[LDA] MgCdGa4O8 (F-43m): CBM effective mass = 0.24 m_0
[PBE+U] Mg2GeSiO6 (#146): CBM effective mass = 0.40 m_0